Calculated properties

crystal & space group & theory & calculated onset above band gap [eV] & onset of direct absorption at 10 per μm [eV] & direct absorption at 589 nm [per μm] & efficiency of an ideal solar cell 0.5 μm thick by direct absorption [%] \\
\hline
Re4Ge7 & P-4c2 & r²SCAN shifted to the HSE06 gap & 0.26 & 1.67 & 37 & 24.6 \\